Calculated properties

With r2SCAN+SOC, we obtain for the (11-20) surface of PtB (P-3m1) (4.6 Å film) (remark: doubtful: it includes the strain energy of another functional's geometry) a surface formation energy of 1.9 J m⁻².
With r²SCAN, we obtain for chalcopyrite BeGeAs2 (110) (film 7.6 angstroms in thickness) a surface formation energy of 0.9 J m⁻².
With PET-OMat-S (machine-learned potential), we obtain for rhombohedral W3Ta2 (11-20) (No. 166) (film 9.0 angstroms in thickness) a surface formation energy of 2.9 J m⁻².
With HSE06, we obtain for the (100) surface of WRh3 (Pmmn) (10.8 Å film) (remark: doubtful: it includes the strain energy of another functional's geometry) a surface formation energy of 2.7 J m⁻².
With PET-OMat-S (machine-learned potential), we obtain for tetragonal Al5Ni2TaTi2 (101) (No. 127) (film 3.6 angstroms in thickness) a surface formation energy of 1.7 J m⁻².
Calculations on triclinic ScSeS (100) (No. 2) (film 11.2 angstroms in thickness) with r2SCAN+SOC (remark: doubtful: it includes the strain energy of another functional's geometry) yield a surface formation energy of 0.7 J m⁻².
Calculations on tetragonal PdV2 (100) (No. 129) (film 7.4 angstroms in thickness) with PET-OMat-S (machine-learned potential) yield a surface formation energy of 2.3 J m⁻².
Calculations on the (001) surface of Pd3CuZn (Cmcm) (8.1 Å film) with HSE06 (remark: doubtful: it includes the strain energy of another functional's geometry) yield a surface formation energy of 1.4 J m⁻².
Calculations on monoclinic ordered RbCl0.8I0.2 (100) (No. 12) (film 6.8 angstroms in thickness) with LAK (remark: doubtful: it includes the strain energy of another functional's geometry) yield a surface formation energy of 0.4 J m⁻².
Calculations on D019 SnTi3 (10-11) (film 10.3 angstroms in thickness) with HSE06 (remark: doubtful: it includes the strain energy of another functional's geometry) yield a surface formation energy of 2.0 J m⁻².
With r2SCAN+D3(BJ)-ATM, we obtain for the (100) surface of monoclinic Lu2O3 (C2/m) (4.5 Å film) a surface formation energy of 1.6 J m⁻².
Calculations on orthorhombic Al2GaAs3 (010) (No. 31) (film 12.1 angstroms in thickness) with r²SCAN yield a surface formation energy of 0.8 J m⁻².